Calculated properties

LaOI [P4/nmm], two-dimensional (2D) nanosheet, layer number N = 1 by SevenNet-l3i5+D3(BJ) (machine-learned potential) => cleavage energy 0.3 J/m^2